First-principles data

compound & symmetry & system & theory & remark & result \\
\hline
Ti2CO & I4_1/amd & - & PBEsol & - & ΔH_f -1.87 eV atom⁻¹ \\
Ba2InBiO6 & R-3 & - & r2SCAN & without LO-TO splitting & highest-frequency Γ mode without LO–TO splitting 670 cm-1 \\
CdGaSbSe & R3m & -1% (0001) biaxial strain & HSE06 & - & mean atomic volume 28.5 Å3/atom \\
FePd2Al3 & P-3m1 & - & MACE-MPA-0 (machine-learned potential) & not the ground state & Voigt–Reuss–Hill shear modulus 59.61 GPa; Hill-averaged Young's modulus 157.7 GPa; frequency of the highest optical mode at Γ in the computed cell 285.0 cm-1; ΔE_mix vs. Pm-3m FeAl and Pm-3m PdAl 25.32 meV per atom; Poisson's ratio (Voigt–Reuss–Hill average) 0.322; longitudinal wave speed c_L in a polycrystal 5.620 km/s \\